Simulation summary

Al5BSb6 (#156) | MACE-MPA-0 (machine-learned potential) | Hill shear modulus: 24.87 GPa | Young's modulus (Voigt–Reuss–Hill average): 65.21 GPa | elastic constant C11: 89.90 GPa | elastic constant C12: 42.43 GPa | elastic constant C13: 36.43 GPa | elastic constant C33: 108.0 GPa
RuFeSi4 (#166) | GGA-PBE | electronic DOS in a window of about ±0.2 eV centered on the Fermi energy: 0.557 states/eV per atom
NaBiZr2O6 (#146), +2% (10-10) biaxial strain, out-of-plane dimension fixed | r²SCAN | mean nearest-neighbour distance: 2.124 Å | distance from zirconium to the closest atom in its first coordination shell: 2.020 Å | d_max from Zr to its first coordination shell: 2.273 Å
HfWN2 (#164) | WC (remark: doubtful) | average Fermi velocity: 3.986 10⁵ m/s
PdAuPb4 (#97), +2.4% biaxial strain parallel to (001) | PET-MAD-S 1.6 (machine-learned potential) | strain energy E_s: 5.717 meV atom⁻¹ | avg. in-plane stress (+ = tension): 1.559 GPa
MnVNP (Cc), +0.8% biaxial strain in the (001) plane | LDA | volume per atom: 10.6 Å^3/atom
Al2SeS, 2D sheet, strained +1.5% along both in-plane axes | GGA-PBEsol | strain energy E_s: 3.914 meV atom⁻¹ | mean in-plane stress (σ_xx + σ_yy)/2 (negative in compression): 1.424 N/m
MnCoPtNi (#47), -1.5% biaxial strain parallel to (100) | GGA-PBEsol | volume per atom: 11.7 Å^3/atom
SrCaO2 (#166), uniaxial strain ∥ [0001]: -2.4% | GGA-PBEsol | hole effective mass (harmonic mean over directions): 0.827 m_0
W2MoO9 (#65), +3.38% [010]/[100] shear strain | PBE0@PBE | calculated direct gap E_g,dir: 3.124 eV
TaSbO5 (#38), uniaxial strain ∥ [010]: -1.6% | GGA-PBEsol | calculated direct gap E_g,dir: 1.960 eV
Al7Te10 (R32), +1% biaxial strain in the (10-10) plane | GGA-PBEsol | strain energy E_s: 0.855 meV atom⁻¹ | avg. in-plane stress (+ = tension): 0.461 GPa | hole effective mass (harmonic mean over directions): 3.170 m_0
AgIn (#123), +1% biaxial strain parallel to (110) | MS2 | electronic DOS in a window of about ±0.2 eV centered on the Fermi energy: 0.338 states/eV per atom | average Fermi velocity: 12.10 10⁵ m/s
GeSiO4 (#5) | GGA-PBE | crystallographic density D_x: 2.829 g/cc | mean nearest-neighbour distance: 1.664 Å | length of lattice vector a: 5.166 Å | lattice parameter b: 8.791 Å | length of lattice vector c: 8.526 Å | β (conventional cell): 92.88 deg
MnCoPd3Ni3 (P4mm), +2% uniaxial strain along [001] | PET-OMat-S (machine-learned potential) | strain energy E_s: 1.829 meV atom⁻¹ | uniaxial stress (tension positive): 2.344 GPa
CsTlAs2F12 (#2), -3.6% biaxial strain parallel to (001) | PET-MAD-S 1.6 (machine-learned potential) | strain energy E_s: 3.841 meV atom⁻¹ | avg. in-plane stress (+ = tension): -1.100 GPa